{"formula": "MgAgP", "sg": "F-43m, no. 216", "xc": "r²SCAN", "unit cell dimension a [angstrom]": 6.095}